{"compound": "(101)-oriented GdCo4Sn6 surface", "space_group": "#121", "method": "RPBE", "remark": "on (101), with the saddle 0.35 eV below the gas", "barrier to splitting gaseous H2O in RPBE [eV]": 0.00}
{"compound": "(110)-oriented YPt2Zn9 surface", "space_group": "#141", "method": "RPBE", "remark": "on (110), with the saddle 0.21 eV below the gas", "barrier to splitting gaseous H2O in RPBE [eV]": 0.00}